Q: What does DFT (r2SCAN) give for the 121Sb Mössbauer spectrum of PdCu4Sb (F-43m)?
A: The antimony isomer shift referenced to InSb is -0.70 mm/s and the signed quadrupole coupling constant (QCC) of Sb is 0.00 mm/s.

Q: What does DFT (r2SCAN) give for the 121Sb Mössbauer spectrum of Ti4CSb (C2/c)?
A: The antimony isomer shift referenced to InSb is 1.70 mm/s, the signed quadrupole coupling constant (QCC) of Sb is -3.13 mm/s, the Vzz at the Sb nucleus is 7.14 ×10²¹ V/m² and the electric field gradient asymmetry η at the antimony nucleus is 0.62.

Q: What does DFT (r2SCAN) give for the 121Sb Mössbauer spectrum of CoZnSb (Pnma)?
A: The antimony isomer shift referenced to InSb is 1.38 mm/s, the signed quadrupole coupling constant (QCC) of Sb is 3.39 mm/s, the Vzz at the Sb nucleus is -7.74 ×10²¹ V/m² and the electric field gradient asymmetry η at the antimony nucleus is 0.67.

Task: estimate the r2SCAN+rVV10 result for the 121Sb Mössbauer spectrum of Sn4Bi2Sb (R-3m).
Answer: antimony isomer shift referenced to InSb -0.87 mm/s and signed quadrupole coupling constant (QCC) of Sb -0.13 mm/s

Q: What does DFT (r2SCAN) give for the 121Sb Mössbauer spectrum of Fe2Pd6Sb (Fmmm)?
A: The antimony isomer shift referenced to InSb is 2.43 mm/s, the signed quadrupole coupling constant (QCC) of Sb is 1.31 mm/s, the Vzz at the Sb nucleus is -2.99 ×10²¹ V/m² and the electric field gradient asymmetry η at the antimony nucleus is 0.52.

Q: What does DFT (r2SCAN) give for the 121Sb Mössbauer spectrum of NiPdCuSb (F-43m)?
A: The antimony isomer shift referenced to InSb is 2.60 mm/s and the signed quadrupole coupling constant (QCC) of Sb is 0.00 mm/s.

Q: What does DFT (r2SCAN) give for the 121Sb Mössbauer spectrum of CaMn2SbO4 (C2/c)?
A: The antimony isomer shift referenced to InSb is -6.79 mm/s, the signed quadrupole coupling constant (QCC) of Sb is 19.63 mm/s, the Vzz at the Sb nucleus is -44.8 ×10²¹ V/m² and the electric field gradient asymmetry η at the antimony nucleus is 0.08.

Q: What does DFT (r2SCAN) give for the 121Sb Mössbauer spectrum of Ni4Sb3Se5 (R3)?
A: The antimony isomer shift referenced to InSb is -2.35 mm/s, the signed quadrupole coupling constant (QCC) of Sb is -11.87 mm/s, the Vzz at the Sb nucleus is 27.1 ×10²¹ V/m² and the electric field gradient asymmetry η at the antimony nucleus is 0.22.